Simulation summary

tetragonal germanium dioxide, (V_Ge + F_O) complex by DFT-HSE06 (remark: F_O–v_Ge(+2) can rearrange into a lower defect; the host may rearrange around F_O–v_Ge(+2); a lower state of F_O–v_Ge(+2) may be missing; F_O–v_Ge can rearrange into a lower defect; v_Ge(0) can rearrange into a lower defect; the host may rearrange around v_Ge(0); v_Ge can rearrange into a lower defect) => binding energy Eb for Fermi energy at the valence band edge (energy released on pairing) 1.85 eV